## ordered Al0.5Ga0.5Sb0.5As0.5 (Pmm2)
HSE03 results
remark: doubtful: it includes the strain energy of another functional's geometry
E_mix (ref. Al2SbAs and Ga2SbAs, both P-4m2): 1.873 meV/atom